Simulation summary

We ran BEEF-vdW on Mn2Ni3 (space group I4/mmm) (remark: not the ground state; doubtful: it includes the strain energy of another functional's geometry) and found that its formation energy is -0.06 eV per atom.
We ran vdW-DF2 on RuCu3Al4 (space group Cmmm) (remark: doubtful: it includes the strain energy of another functional's geometry) and found that its formation energy is -0.30 eV per atom.